[GGA-PBEsol] Sr2Cu4GaSn3 in P-4m2: average DOS within approximately ±0.4 eV of the Fermi level = 0.422 states/eV per atom
[GGA-PBEsol] Cu2ZnGeTe4 in I-4, Na substituting for Cu (site 2 of 2), 1 in 8: ΔE_sub = -0.57 eV
[r²SCAN] MgPb3Sn2Se6 in P3m1, substitutional antimony on the lead site (SbPb) (site 2 of 3), 11.1% Sb: a-axis length = 4.221 Å, c = 21.12 Å, mean dopant–neighbour distance over the 6 closest atoms = 2.953 Å, volume change per atom = -0.344 %
[OFR2] Ca3Au8Si3 in P-1, substitutional silver on the gold site (AgAu) (site 4 of 4), 1 in 16 (remark: doubtful: it includes the strain energy of another functional's geometry): ΔE_sub = 0.21 eV
[r²SCAN] SrNi2As2O8 in R-3: theoretical largest eigenvalue gap in the neighborhood of the Fermi level = 2.750 eV, theoretical electronic gap between occupied and empty levels = 2.750 eV
[rVV10] Hf3Zr2S4Se6 in Cm, sheet, 2 layers: energy of cleavage = 0.40 J m⁻²
[r²SCAN] Ba5V5O14 in P-3m1, substitutional chromium on the vanadium site (Cr_V) (site 2 of 3), 1 in 5: average DOS within approximately ±0.4 eV of the Fermi level = 0.302 states/eV per atom, spin polarization near E_F = 93.87 %, net spin magnetization integrated over the cell = 8 Bohr magnetons, largest atomic spin magnetic moment = 2.495 Bohr magnetons
[r²SCAN] GaIn4AsPSb3 in Pm: average distance d_avg from As to the 4 nearest atoms = 2.686 Å, average distance d_avg from P to the 4 nearest atoms = 2.617 Å
[r²SCAN] FeCo3Sn4 in Im-3m: average DOS within approximately ±0.4 eV of the Fermi level = 0.369 states/eV per atom, spin polarization near E_F = -16.40 %, largest atomic spin magnetic moment = 1.728 Bohr magnetons
[r²SCAN] NbCuAl2 in P4/mmm, neutral vacant copper site (VCu), 32-atom cell, from the pure elements: energy of formation = 1.75 eV
[HSEsol] Mg2ZnSb2 in P3m1, substitutional cadmium on the zinc site (CdZn), 1 in 9 (remark: doubtful: the step to a band edge, which was taken from another method's bands, may not hold here): theoretical largest eigenvalue gap in the neighborhood of the Fermi level = 0.241 eV, theoretical electronic gap between occupied and empty levels = 0.241 eV
[r²SCAN] BaAg2Ga3 in P6/mmm: c33 = 126.0 GPa, c44 = 36.42 GPa, Poisson's ratio from the Hill-averaged bulk and shear moduli = 0.287, v_L (polycrystal) = 3.772 km/s, aggregate shear-wave velocity V_S = 2.061 km/s, Debye temperature from elastic constants = 246.2 K
[PET-OMAD-S (machine-learned potential)] Zr4Ga2BC in P2/m: volume = 16.9 Å³/atom
[HSE] Ag2CuSnS4 in I-4, As substituting for S, 6.25% As: average DOS within approximately ±0.4 eV of the Fermi level = 0.411 states/eV per atom
[MS1] CsTlTeSe2 in C2/m, (001) surface, 9.0 Å film (remark: doubtful: it includes the strain energy of another functional's geometry): E_surf = 0.07 J m⁻²
[HISS] Ti4NiZn in P4/mmm, (101) surface, 11.4 Å film (remark: doubtful: it includes the strain energy of another functional's geometry): E_surf = 2.37 J m⁻²
[PBEsol+D3(BJ)] BeHgS2 in I-42d: CBM effective mass = 0.21 m_e
[v2-sregTM] TiTaMo4 in Cmmm, (100) face, 8.9 Å film: work function Φ = 4.59 eV
[HSE] HfZrVN3 in Imm2, (010) face, 8.9 Å film: magnetic moment = 0.38 μ_B/atom
[GGA-PBEsol] Cs2InBiI6 in R-3: volume = 47.0 Å³/atom
[PET-MAD-S 1.6 (machine-learned potential)] Y3ScAg2 in P4/mmm, (110) face, 10.1 Å film: E_surf = 1.03 J m⁻²
[HSE12s] copper germanide in P63/mmc, (10-11) face, 12.2 Å film: average DOS within approximately ±0.2 eV of the Fermi level = 0.230 states/eV per atom
[HSE] ScTe2 in C2/m, Ti substituting for Sc, 1 in 10: average DOS within approximately ±0.4 eV of the Fermi level = 0.207 states/eV per atom
[HSE] Zr2Pt3Si4 in Cmce, (110) surface, 5.1 Å film (remark: doubtful: it includes the strain energy of another functional's geometry): E_surf = 1.58 J m⁻²